[r2SCAN+rVV10 on rescaled rev-vdW-DF2 geometries] Sn_Si defect in the topmost plane of the Si-terminated (10-12) surface of TaSi2 (remark: the same calculation in rev-vdW-DF2 missed its lab check on pure metals): substitution energy (Sn taken from solid α-Sn, Si returned to solid Si) = -0.06 eV, segregation energy (from the like site 4.2 Å deep, negative if this site is favored) = -1.80 eV
[r2SCAN+rVV10 on rescaled rev-vdW-DF2 geometries] Ni-terminated δ-Ni2Si(100) with Cu substituted for one Si atom 3.1 Å below the surface, axis convention b < a < c (remark: the same calculation in rev-vdW-DF2 missed its lab check on pure metals; the clean slab may be magnetic): substitution energy (Cu taken from solid Cu, Si returned to solid Si) = 2.02 eV
[RPBE on rescaled rev-vdW-DF2 geometries] Si-terminated tetragonal MoSi2(112) surface with one Si atom at 2.5 Å depth replaced by In (remark: the same calculation in rev-vdW-DF2 missed its lab check on pure metals): substitution energy (In taken from gaseous InH3 minus 3/2 H2, Si returned to solid Si) = 0.91 eV, segregation energy (from the like site 4.4 Å deep, negative if this site is favored) = 0.28 eV
[r2SCAN+rVV10 on rescaled rev-vdW-DF2 geometries] Ru(10-10) with one Ru atom 3.0 Å below the surface replaced by Zn (remark: the same calculation in rev-vdW-DF2 missed its lab check on pure metals): substitution energy (Zn taken from solid Zn, Ru returned to solid Ru) = 0.54 eV, segregation energy (from the like site 4.6 Å deep, negative if this site is favored) = 0.10 eV
[RPBE on rescaled rev-vdW-DF2 geometries] single In-for-Co substitution 0.1 Å under the mixed Co–Si termination of CoSi(100), In moves off-site on relaxation (remark: the same calculation in rev-vdW-DF2 missed its lab check on pure metals; the clean slab may be magnetic): substitution energy (In taken from gaseous InH3 minus 3/2 H2, Co returned to ferromagnetic solid Co) = -1.23 eV
[r2SCAN+rVV10 on rescaled rev-vdW-DF2 geometries] Mg in place of one Ni atom 4.2 Å below the Al/Ni-terminated NiAl(110) surface (remark: the same calculation in rev-vdW-DF2 missed its lab check on pure metals): substitution energy (Mg taken from solid Mg, Ni returned to ferromagnetic solid Ni) = 2.19 eV
[rev-vdW-DF2] Ti(0001) with one Ti atom 4.5 Å below the surface replaced by Al (remark: this method missed its lab check on pure metals; magnetic, but relaxed without spin): substitution energy (Al taken from solid Al, Ti returned to solid Ti) = -1.00 eV
[BEEF-vdW on rescaled rev-vdW-DF2 geometries] Ge-doped Mo(111) (one substitutional Ge in the topmost layer) (remark: the same calculation in rev-vdW-DF2 missed its lab check on pure metals): substitution energy (Ge taken from solid Ge, Mo returned to solid Mo) = -1.71 eV, segregation energy (from the like site 5.2 Å deep, negative if this site is favored) = -2.16 eV
[BEEF-vdW on rescaled rev-vdW-DF2 geometries] Ta(110) with one Ta atom 2.2 Å below the surface replaced by Ag (remark: the same calculation in rev-vdW-DF2 missed its lab check on pure metals): substitution energy (Ag taken from solid Ag, Ta returned to solid Ta) = 1.44 eV, segregation energy (from the like site 4.6 Å deep, negative if this site is favored) = 0.54 eV
[RPBE on rescaled rev-vdW-DF2 geometries] one Sc atom filling a single Si vacancy 2.5 Å beneath the Ni/Si-terminated (111) facet of NiSi, axis convention b < a < c (remark: the same calculation in rev-vdW-DF2 missed its lab check on pure metals): substitution energy (Sc taken from solid Sc, Si returned to solid Si) = -0.15 eV, segregation energy (from the like site 4.9 Å deep, negative if this site is favored) = -0.24 eV
[rev-vdW-DF2] S in place of one Si atom 1.9 Å below the Si-terminated NbSi2(10-12) surface (remark: this method missed its lab check on pure metals): substitution energy (S taken from gaseous H2S minus H2, Si returned to solid Si) = -0.14 eV, segregation energy (from the like site 4.1 Å deep, negative if this site is favored) = -0.33 eV
[BEEF-vdW on rescaled rev-vdW-DF2 geometries] Cu(110) with one Cu atom 3.7 Å below the surface replaced by Ni (remark: the same calculation in rev-vdW-DF2 missed its lab check on pure metals): substitution energy (Ni taken from ferromagnetic solid Ni, Cu returned to solid Cu) = -0.04 eV